DFT results

crystal; space group; case; functional; remark; E_vac − E_VBM [eV]; lab value
rhombohedral bismuth; -; (11-20)-oriented surface, 6.9 Å film; PBE; -; 4.44; -
rutile zinc difluoride; P42/mnm, No. 136; (110)-oriented surface, 6.8 Å film; PBEsol+D3; -; 8.36; -
ordered AlSe0.5S0.5; -; two-dimensional crystal; r2SCAN+D3(BJ); -; 6.33; -
ordered InTe0.5Se0.5; P63mc, No. 186; two-dimensional crystal, 1 layer; HSE06; doubtful; 5.80; -
In2GaPAs2; P3m1; (11-20) surface, 6.3 Å film; r²SCAN; -; 5.32; -
Ga2AlAsSb2; Imm2, No. 44; (100)-oriented surface, 8.6 Å film; SCAN; -; 4.85; -
magnesium silicon arsenide (MgSiAs2); -; thin (11-20)-oriented layer, about 10 Å thick (on the ordered crystal's own axes), with Bi for the outermost As; PBE; -; 4.32; -
Bi3SbSeTe5; Cm, No. 8; two-dimensional crystal, 1 layer; r2SCAN+D3(BJ); doubtful; 5.36; -
lithium bismuthide (Li3Bi); P63/mmc, No. 194; (0001)-oriented surface, 8.5 Å film; PBE+D3(BJ); -; 2.78; Li3Bi (Fm-3m): ionisation energy = 3.6 eV (photoemissive threshold)
4H-silicon carbide; -; (10-10)-oriented surface, 8.1 Å film, hydrogen-capped; AM05; -; 4.94; -
CdZnSe2; R3m; (11-20) surface, 8.3 Å film; PBEsol; -; 5.73; -
lanthanum yttrium oxide (LaYO3); P21/m, No. 11; (010)-oriented surface, 5.6 Å film; LDA; -; 4.09; -
AuAlTe2; R3m, No. 160; (11-20)-oriented surface, 4.5 Å film; revPBE+D3(BJ); -; 5.37; -
HfSn3Se8; P2/m, No. 10; two-dimensional crystal, 2 layers; PBE+D3(BJ); -; 5.77; -
SnSSe; P21/m, No. 11; two-dimensional crystal, 1 layer; PBE+D3(BJ); -; 6.13; -
sodium bismuth sulfide (NaBiS2); Fdd2, No. 43; (100)-oriented surface, 10.2 Å film; r²SCAN; -; 5.07; -